Simulation summary

crystal & symmetry & method & mean distance from the Cd site to its 10 nearest neighbours [Å] \\
\hline
Ni6Ga2Cd & C2/m & DFT-r2SCAN & 2.571 \\
Zr4Cd & C2/m & DFT-r2SCAN & 3.118 \\